compound & symmetry & system & method & remark & result \\
\hline
Y$_3$Sc$_2$InN$_6$ & P2/m & - & GW (G0W0@PBE) & - & theoretical widest gap in the density of states around E$_F$ 1.153 eV; theoretical occupied-unoccupied gap 1.153 eV \\
(110)-oriented Mn$_2$Au$_3$Al surface & P4mm & 4.8-Å-thick slab & HSE & doubtful: it includes the strain energy of another functional's geometry & E$_{surf}$ 0.82 J/m2 \\
ordered Mg$_{0.5}$Zn$_{0.5}$S & P$\bar{4}$m2 & point defect Sb$_{\mathrm{Zn}}$, 1/8 substitution & DD-r²SCANH & doubtful & theoretical widest gap in the density of states around E$_F$ 1.907 eV \\
BaB$_2$SnO$_6$ & R$\bar{3}$ & point defect Pb$_{\mathrm{Sn}}$, 1/4 substitution & GGA-PBEsol & - & energy of substitution 2.72 eV \\
AuBiAs & P213 & - & BEEF-vdW & doubtful: it includes the strain energy of another functional's geometry & formation energy 0.07 eV atom⁻¹ \\
Sn$_2$SeSC$_2$N$_2$F$_2$ & Pmn2$_1$ & - & optPBE-vdW & - & m$_e$* 1.17 m_0 \\
HfSeH$_2$ & R$\bar{3}$m & 2D sheet, 3-layer-thick film & r²SCAN+D3(BJ) & - & E$_{vac}$ − E$_{VBM}$ 5.76 eV \\
(010)-oriented MoInO$_4$ surface & Cmmm & 6.8-Å-thick slab & GGA-PBEsol & doubtful: the cell isn't fully relaxed & maximum atom-resolved spin moment 0.387 μB \\